Simulation summary

We ran transition-state theory on ωB97M-V//r2SCAN+rVV10 on the reaction O-H* + Mo(NtBu)2(NMe2)2 → O-Mo(NtBu)2(NMe2)* + HNMe2 (Mo(NtBu)2(NMe2)2 = bis(tert-butylimido)bis(dimethylamido)molybdenum) at a full inhibitor layer of ethanol (bound by EtOH + OH* → C2H5O* + H2O; 5.4 per nm²), less one molecule per cell, on a-Al2O3 slab with 7.2 surface OH per nm² (supercell area 1.11 nm², p_gas = 10 Pa) (remark: not checked against measurements; crowded by its periodic images; from a constrained structure, not a true saddle; one patch of a glass that a learned potential made; the slab has a lower form; the top may be a constrained point on the way into the layer; with estimated vibrations) and found that its log10 of the rate constant of the reaction from the adsorbed state in s⁻¹ (250 °C) is -12.1.